Simulation summary

rigid-ion Morse (force field) predicts that Mn2ZrTiO6 (space group R3) (remark: not the ground state) has a bulk modulus of 139 GPa.
MACE-MPA-0 (machine-learned potential) gives the copper cadmium oxide CuCdO2 (space group P3m1) an atomic volume of 14.2 Å^3/atom.
LDA predicts that the gold gallium sulfide AuGaS2 (space group R-3m) has an atomic volume of 19.4 Å^3/atom.
CHGNet 0.3.0 (machine-learned potential) predicts that the lithium tantalum niobium oxide Li2TaNbO6 (space group R-3) (at 12 GPa) has an atomic volume of 10.2 Å^3/atom.
rev-vdW-DF2 gives the tin tungsten selenide SnWSe4 (space group P2/m) an atomic volume of 24.0 Å^3/atom.
PET-OMAD-S (machine-learned potential) predicts that Ti2P4Te (space group P-6m2) has an atomic volume of 23.8 Å^3/atom.
r²SCAN predicts that KNiPS4 (space group P42/mnm) (+3% biaxial strain in the (001) plane) has an ε_⊥ (normal to the (001) plane) of -2.163 %.
GFN1-xTB (tight binding) predicts that GeSi3 (space group Cm) (-1% uniaxial strain parallel to [001]) (remark: doubtful: the gap is so narrow that the bands may be inverted) has a conduction-band effective mass of 0.33 m₀.
PET-OMat-S (machine-learned potential) predicts that Co5CuSn2 (space group Pmm2) has a formation energy from the elements of 0.09 eV/atom.
PET-OMat-S (machine-learned potential) gives CdGeNSb (space group P3m1) (remark: without LO-TO splitting) a highest Γ-point phonon frequency of 616 cm^-1.
r²SCAN predicts that PbSi3C2Ge2 (space group P3m1) has a mean density of states in a window of roughly ±0.2 eV centred on E_F of 0.192 states/eV per atom.
PBE predicts that intermetallic Fe2PtPd (space group P4/mmm) has a mean density of states in a window of roughly ±0.2 eV centred on E_F of 0.663 states/eV per atom, an average v_F of 4.580 10⁵ m/s, a spin polarization around the Fermi energy of -50.55 %, a largest atomic spin magnetic moment of 2.948 Bohr magnetons, a Drude ħω_p (rms average over x, y and z) of 6.217 eV and an in-plane Drude plasma frequency of 6.512 eV.
PBE gives the yttrium scandium indium nitride YSc2In2N5 (space group Cmmm) a calculated energy gap of 0.54 eV.
Measurements on unstrained MnB2 (P6/mmm) find a saturation moment per atom of 0.19 μB (per Mn atom, corrected for Mn3B4 impurity). SCAN gives MnB2 (space group P6/mmm) (+6.75% shear strain between [11-20] and [0001]) (remark: not the ground state) a net spin moment of 0.71 μB/atom.
PBEsol predicts that the sodium silver oxide NaAgO (space group P-43m) has a mean density of states in a window of roughly ±0.4 eV centred on E_F of 0.134 states/eV per atom and a ΔE relative to the F-43m configuration of -23.79 meV per atom.
PBE gives TaSbO5 (space group I4mm) a D_calc of 4.829 g/cm3, a mean nearest-neighbour (NN) spacing of 1.909 Å, a unit cell dimension a of 5.323 Å, a c of 9.291 Å and a mean bond length between the Sb site and its 5 nearest neighbours of 1.932 Å.
SevenNet-l3i5 (machine-learned potential) predicts that TiNbO4 (space group Pmn21) (+1.2% biaxial strain in the (100) plane) has an atomic volume of 11.6 Å^3/atom.
PBEsol predicts that intermetallic CoAgCu (space group Imm2) (at 3 GPa) has a net spin moment of 0.52 μB/atom.
PBEsol predicts that InAlPSb (space group R3m) has an atomic volume of 27.0 Å^3/atom.
PBE predicts that a sheet of WHfTe4 (on the lattice of WMoTe4) has a mean density of states in a window of roughly ±0.2 eV centred on E_F of 0.674 states/eV per atom.
vdW-DF-cx gives K2ReF4Cl2 (space group P4/mmm) a calculated energy gap of 0.00 eV.
PBEsol predicts that K2SrC2O6 (space group R-3m) (remark: doubtful) has a hole conductivity effective mass (directional harmonic mean) of 2.466 m₀.
PBE+U predicts that the europium platinum boride EuPt2B2 (space group C2/c) has a calculated E_CBM − E_VBM over the mesh k-points only (may exceed the true E_g, taken as 0 if below 0.1 eV) of 0.00 eV.
PBE gives the tantalum vanadium sulfide TaVS5 (space group P2/m) (at 6 GPa) a mean density of states in a window of roughly ±0.4 eV centred on E_F of 0.457 states/eV per atom.